Simulation summary

formula  space group  method  remark  ΔH_mix relative to Pt₃S₄Te₂ (C2/m) and Pt₃S₄Se₂ (C2/m) [meV per atom]
Pt3S4TeSe  Cm  r2SCAN+rVV10  doubtful: it includes the strain energy of another functional's geometry  2.828